Computed values

Calculations on Pt substituting for Os in Os (P63/mmc) (1 in 36) with r²SCAN yield a ΔE_sub of 0.38 eV.
With PBE+D3(BJ), we obtain for a 2D sheet of trigonal HfZrVSe6 (P3m1) (1 layer) a ΔEf of -0.76 eV/atom.
With PBE, we obtain for neutral zinc on the magnesium site in tetragonal ordered Mg0.8Zn0.2Se (I4/m) (30-atom cell) a mean outward displacement of first-shell atoms from the defect site of -0.033 Å and a largest host-atom relaxation distance of 0.065 Å.
Calculations on the (10-10) surface of TaN (P63/mmc) (5.1 Å film) with r²SCAN yield a density of states within about 0.2 eV of the Fermi energy of 0.514 states/eV per atom.